First-principles data

rev-vdW-DF2 on r2SCAN+rVV10 geometries gives the reaction Sn-O + H2O → Sn-OH + H-O of one molecule with one Sn-O bond in SnO₂ glass (for one 2.05 Å Sn–O bond chosen for its low-energy transition state, attacked Sn coordinated by 5 O, leaving O by 3 Sn, Sn–O–Sn angles 106° and 126° to that bond) (remark: not checked against measurements; a learned potential made the glass; other bonds change too; the search is unsure in glasses with a metal) a pre-reaction complex (PRC) formation energy from the free gas molecule and the empty glass host of -0.34 eV. r2SCAN on r2SCAN+rVV10 geometries predicts that the reaction Ga-O + H2 → Ga-H + H-O of one molecule with one Ga-O bond in Ga₂O₃ glass (attack on Ga bonded to 5 O, cleaving one typical 1.84 Å bond to O that links 3 Ga, at 99° and 129° to that bond) (remark: not checked against measurements; a learned potential made the glass; the search is unsure in glasses with a metal) has a pre-reaction complex (PRC) formation energy from the free gas molecule and the empty glass host of 0.16 eV. r2SCAN on r2SCAN+rVV10 geometries predicts that the reaction Al-N + H2 → Al-H + H-N of one molecule with one Al-N bond in Al₃O₃N glass (for a representative 1.97 Å bond between the Al under attack (bound to 3 O, 2 N) and the leaving-group N (bound to 4 Al, at 88°, 98° and 124° to the bond)) (remark: not checked against measurements; a learned potential made the glass; other bonds change too; the search is unsure in glasses with a metal) has a pre-reaction complex (PRC) formation energy from the free gas molecule and the empty glass host of 1.08 eV. PBE0-D3(BJ) on r2SCAN+rVV10 geometries predicts that the reaction Si-O + CH3OH → Si-OCH3 + H-O of one molecule with one Si-O bond in porous OSG (SiCOH) with CH3/Si = 2/3 (Si₂₇C₁₈O₄₅H₅₄ cell) (single reaction site picked for a low TS: breaking bond 1.61 Å, first shell of attacked Si 4 O, first shell of leaving O 2 Si, angle at leaving atom 148°) (remark: not checked against measurements; the glass is a bond-switching model) has a pre-reaction complex (PRC) formation energy from the free gas molecule and the empty glass host of -0.27 eV. r2SCAN on r2SCAN+rVV10 geometries predicts that the reaction Ti-O + CH3OH → Ti-OCH3 + H-O of one molecule with one Ti-O bond in TiO₂ glass (single reaction site picked for a low TS: breaking bond 2.08 Å, first shell of attacked Ti 5 O, first shell of leaving O 2 Ti, angle at leaving atom 143°) (remark: not checked against measurements; a learned potential made the glass; the search is unsure in glasses with a metal) has a pre-reaction complex (PRC) formation energy from the free gas molecule and the empty glass host of 0.39 eV. r2SCAN on r2SCAN+rVV10 geometries gives the reaction Hf-O + H2S → Hf-SH + H-O of one molecule with one Hf-O bond in HfSiO₄ glass (for one 1.97 Å Hf–O bond selected for low product energy, attacked Hf coordinated by 6 O, leaving O by 2 Hf, Hf–O–Hf angle 107°) (remark: not checked against measurements; a learned potential made the glass; other bonds change too; the search is unsure in glasses with a metal) a pre-reaction complex (PRC) formation energy from the free gas molecule and the empty glass host of -0.66 eV. PBE0-D3(BJ) on r2SCAN+rVV10 geometries gives the reaction Si-O + CH3OH → Si-OCH3 + H-O of one molecule with one Si-O bond in carbon-doped oxide (SiCOH) with one CH3 for every three Si (amorphous Si₃₀C₁₀O₅₅H₃₀ model) (one 1.63 Å bond chosen for a low-energy final state, first coordination shell 3 O + 1 C around the attacked Si and 2 Si around the leaving O, whose bond angle is 151°) (remark: not checked against measurements; the glass is a bond-switching model) a pre-reaction complex (PRC) formation energy from the free gas molecule and the empty glass host of -0.10 eV. rev-vdW-DF2 on r2SCAN+rVV10 geometries gives the reaction Si-N + HBr → Si-Br + H-N of one molecule with one Si-N bond in amorphous SiOCN (hydrogen content 11 at.%, cell composition Si₄₀O₄₀N₁₈C₁₀H₁₄) (one typical 1.74 Å bond, attacked Si coordination: 3 O + 1 N, leaving N coordination: 1 H + 2 Si, angles to the bond at that N: 107°, 139°) (remark: not checked against measurements; the glass is a bond-switching model) a pre-reaction complex (PRC) formation energy from the free gas molecule and the empty glass host of -0.44 eV.